First-principles data

10H-ZnS (under biaxial strain of -2.4% in the (0001) plane, other dimensions fixed) was studied in PBEsol, where its lowest zone-centre optic mode frequency (negative when imaginary) equals 26.46 1/cm, its ⟨ε$_∞$⟩ equals 6.091, its static refractive index n(0) averaged over directions equals 2.468 and its Δn (n$_e$ − n$_o$) equals 0.033. Measurements on unstrained ZnS (cubic, F-43m) find a refractive index of 2.35 (at 633 nm, bulk). Measurements on unstrained ZnS (phase not stated) find an electronic permittivity of 5.2 (optical dielectric constant). Measurements on unstrained ZnS (wurtzite, P63mc) find a size of the birefringence of 0.004 (single crystal, at 1400 nm).